HSE06 hybrid DFT predicts that Co4RhTa (space group #216) (remark: doubtful: the cells may be in different spin or electronic states, so their differences needn't come from the stated change) has a density of states within about 0.4 eV of the Fermi level of 0.475 states/eV per atom, a spin polarisation near the Fermi level of -42.93 % and a largest spin moment on one atom of 2.118 μB.
rVV10 predicts that SrBiAs (space group Cmcm) (remark: doubtful) has a density of states within about 0.4 eV of the Fermi level of 0.367 states/eV per atom.
r2SCAN+rVV10 predicts that a Si atom occupying a C lattice site (site 2 of 2) in C4NSc8 (space group #166) (doped with 25% silicon) (remark: doubtful: the average over energy may be far from the value at the Fermi level itself, and can even change the other way) has a density of states within about 0.4 eV of the Fermi level of 0.564 states/eV per atom.
HSE06 hybrid DFT predicts that a neutral missing Pt atom (next to 2 Cu and 10 Pt) in CuPt8 (space group #139) (27-atom supercell) has a density of states within about 0.4 eV of the Fermi level of 0.766 states/eV per atom.
r2SCAN-L predicts that zeta′-Ag2Ga has a density of states within about 0.4 eV of the Fermi level of 0.324 states/eV per atom.
DFT-LDA gives a neutral missing Sr atom in Ag2Si2Sr (space group #139) (25-atom supercell) a density of states within about 0.4 eV of the Fermi level of 0.366 states/eV per atom.
DFT-LDA gives Co3GaSc2 (space group #194) a density of states within about 0.4 eV of the Fermi level of 1.226 states/eV per atom.
HSE06 hybrid DFT predicts that Pt2Sn3 (space group #194) has a density of states within about 0.4 eV of the Fermi level of 0.261 states/eV per atom.
DFT (PBEsol) gives a vanadium atom occupying a Ti lattice site in Fe3ScTi2 (space group #123) (1 out of 8) a density of states within about 0.4 eV of the Fermi level of 0.695 states/eV per atom.
r2SCAN+SOC predicts that As substituting for Si in Lu5Si3 (space group P63/mcm) (16.7% As) has a density of states within about 0.4 eV of the Fermi level of 0.482 states/eV per atom.
DFT (PBEsol) gives a Ta atom occupying a Zr lattice site (14-fold site) in Mo4O3Zr9 (space group #194) (1 out of 18) a density of states within about 0.4 eV of the Fermi level of 0.691 states/eV per atom.
WC predicts that La2Sn5 (space group #10) has a density of states within about 0.4 eV of the Fermi level of 0.442 states/eV per atom.
r2SCAN meta-GGA gives a Fe atom occupying a Ni lattice site (next to 12 Ni) in Ni7Zn (space group #225) (1 out of 28) a density of states within about 0.4 eV of the Fermi level of 0.912 states/eV per atom, a spin polarisation near the Fermi level of -62.67 %, a net spin moment of the cell of 19.15 μB and a largest spin moment on one atom of 3.141 μB.
BEEF-vdW gives Ni4Si3V (space group #123) a density of states within about 0.4 eV of the Fermi level of 0.677 states/eV per atom.
r2SCAN-L predicts that Ge2NiSi2Ti3 (space group #6) has a density of states within about 0.4 eV of the Fermi level of 0.595 states/eV per atom.
HISS predicts that Al5Ba5In (space group #187) has a density of states within about 0.4 eV of the Fermi level of 0.542 states/eV per atom.
r2SCAN meta-GGA predicts that a W atom occupying a Nb lattice site (site 1 of 2) in HfN4Nb2Zr (space group #156) (1 out of 8) has a density of states within about 0.4 eV of the Fermi level of 0.246 states/eV per atom.
HSE06 hybrid DFT predicts that a Na atom occupying a Zr lattice site (site 1 of 3) in C5NbZr5 (space group #12) (1 out of 15) has a density of states within about 0.4 eV of the Fermi level of 0.230 states/eV per atom.
DFT (PBEsol) gives neutral interstitial H in IrSn4 (space group #12) (30-atom supercell) a density of states within about 0.4 eV of the Fermi level of 0.372 states/eV per atom.
r2SCAN+SOC gives a neutral missing Hf atom in GeHfIr (space group #186) (36-atom supercell) a density of states within about 0.4 eV of the Fermi level of 0.545 states/eV per atom.
BEEF-vdW predicts that GaNbZr (space group #139) has a density of states within about 0.4 eV of the Fermi level of 0.800 states/eV per atom.
TPSS predicts that Nb2Si (space group #140) has a density of states within about 0.4 eV of the Fermi level of 0.701 states/eV per atom.
HSE06 hybrid DFT predicts that CuPt3RuTa (space group #160) has a density of states within about 0.4 eV of the Fermi level of 0.602 states/eV per atom.
DFT (PBEsol) predicts that Sc substituting for Mo in Ba2MoCrO6 (space group Fm-3m) (1 in 4) has a density of states within about 0.4 eV of the Fermi level of 0.233 states/eV per atom, a spin polarisation near the Fermi level of 12.25 %, a net spin moment of the cell of 9.971 μB and a largest spin moment on one atom of 2.133 μB.